[HSE06 + SOC] tetragonal Ca₄Sb₂Te (space group I4̄2d, #122), hole carriers: thermopower at room temperature for a doping level of 1e+18 cm⁻³ = 355 uV/K, thermopower at room temperature for a doping level of 1e+19 cm⁻³ = 182 uV/K, thermopower at room temperature for a doping level of 1e+20 cm⁻³ = 77 uV/K, thermopower at room temperature for a doping level of 1e+21 cm⁻³ = 20 uV/K
[DFT (r2SCAN)] monoclinic H₄Mg₂Ni (space group C2/c, #15): εs = 16.5